Calculated properties

At the PBEsol level, a nanosheet of ZrSeTe shows a mean NN distance of 2.735 Å, a thickness d from the bottommost to the topmost atom of 3.389 Å, a cell length a of 3.798 Å and an avg. NN distance at the Zr site (6 neighbors) of 2.776 Å.

According to PBEsol, a nanosheet of AgBiCl4 (in the unit cell of NaBiCl4) has a mean NN distance of 2.698 Å, a thickness d from the bottommost to the topmost atom of 3.162 Å and an avg. NN distance at the Ag site (6 neighbors) of 2.793 Å.

At the PBE level, Cu2Se (space group Fm-3m) (on the lattice of Cu2S) shows a mean NN distance of 2.424 Å and an avg. NN distance at the Se site (8 neighbors) of 2.424 Å.

According to PBE, a nanosheet of WSeTe has a mean NN distance of 2.617 Å, a thickness d from the bottommost to the topmost atom of 3.496 Å, a cell length a of 3.431 Å and an avg. NN distance at the W site (6 neighbors) of 2.644 Å.

According to PBEsol, AgInCuSn (space group Pmn21) (under +2.4% shear between [100] and [010]) has a mean NN distance of 2.690 Å, a shortest bond length from Sn to its first coordination sphere of 2.712 Å and a longest Sn bond length in the first coordination shell of 3.354 Å.

At the PBEsol level, CaMgAgN (space group F-43m) (in the unit cell of BaMgAgN) shows a mean NN distance of 3.000 Å and an avg. NN distance at the Ca site (8 neighbors) of 3.000 Å.

According to PBE, Zr6BiSb (space group P-6m2) (in the unit cell of Ti6BiSb) has a mean NN distance of 2.938 Å and an avg. NN distance at the Zr site (12 neighbors) of 2.954 Å.

According to PBE, WRh (space group P4/mmm) has a mean NN distance of 2.755 Å, a cell length a of 2.755 Å, a c of 3.935 Å and an avg. NN distance at the Rh site (12 neighbors) of 2.764 Å.

At the PBE level, wurtzite MgTe (+1.5% biaxial strain parallel to (0001), zero out-of-plane strain) shows a mean NN distance of 2.843 Å, a shortest bond length from Te to its first coordination sphere of 2.843 Å and a longest Te bond length in the first coordination shell of 2.848 Å.

According to PBEsol, Ba2InTaO6 (space group P4/mmm) (-1.5% biaxial strain parallel to (110), zero out-of-plane strain) has a mean NN distance of 2.156 Å, a shortest bond length from Ba to its first coordination sphere of 2.794 Å and a longest Ba bond length in the first coordination shell of 3.028 Å.

According to PBEsol, ZrHfO4 (space group P-4m2) (in the unit cell of ZrTiO4) has a mean NN distance of 2.041 Å and an avg. NN distance at the Hf site (4 neighbors) of 2.036 Å.

According to PBEsol, antiferrodistortive SrTiO3 (under +1.5% shear between [110] and [001]) has a mean NN distance of 2.082 Å, a shortest bond length from Sr to its first coordination sphere of 2.604 Å and a longest Sr bond length in the first coordination shell of 2.950 Å.

At the rev-vdW-DF2 level, a nanosheet of GeSb2Se4 (-1% equibiaxial in-plane strain) shows a mean NN distance of 2.775 Å, a thickness d from the bottommost to the topmost atom of 10.65 Å, a shortest bond length from Se to its first coordination sphere of 2.625 Å and a longest Se bond length in the first coordination shell of 2.995 Å.

At the PBE level, MoPt2Si3 (space group Pmc21) (-2.25% uniaxial strain along [001], other dimensions held) shows a mean NN distance of 2.440 Å, a shortest bond length from Si to its first coordination sphere of 2.389 Å and a longest Si bond length in the first coordination shell of 2.687 Å.

According to PBE, a sheet of Sn2GeS6 (on the lattice of Sn2GeSe6) has a mean NN distance of 2.535 Å, a thickness d from the bottommost to the topmost atom of 2.788 Å and an avg. NN distance at the S site (3 neighbors) of 2.595 Å.

According to rev-vdW-DF2, WMo3O12 (space group Pm) (+2% biaxial strain parallel to (001), zero out-of-plane strain) has a mean NN distance of 1.783 Å, a shortest bond length from Mo to its first coordination sphere of 1.681 Å and a longest Mo bond length in the first coordination shell of 2.209 Å.